First-principles data

crystal, theory, transition-state energy relative to the separately adsorbed reactants [eV]
the reaction H2* + Cl* → HCl* + H* on Al/Cu-terminated θ-CuAl2(101), RPBE//rev-vdW-DF2, 1.34